{"compound": "amorphous phase of GeSe2", "system": "reaction Se-Se + H2S → Se-SH + H-Se of one molecule with one Se-Se bond, at one 2.34 Å bond picked for a low transition state, with the attacked Se bonded to 1 Se and 1 Ge, and the leaving Se to 1 Se and 1 Ge at an angle of 102° to the bond, in the product", "method": "r2SCAN+rVV10", "remark": "a learned potential made the glass", "Se···Se separation between the attacked centre and the departing atom [angstrom]": 3.37, "distance from the molecule-derived S to the attacked Se site [angstrom]": 2.18, "distance between the attacking molecule's sulfur and the transferring hydrogen [angstrom]": 4.10, "distance between the leaving-group selenium and the transferring hydrogen [angstrom]": 1.50}